DFT results

When [Sb(OH)(H2O)4]2+ (solvent: water) (distorted SPY-5, singlet) is calculated with B3LYP-D4/C-PCM with no outer waters, the Sb–OOH distance is 1.979 angstrom, the shortest Sb–OH2 bond length is 2.337 angstrom and the longest Sb–O(aqua) distance is 2.360 angstrom.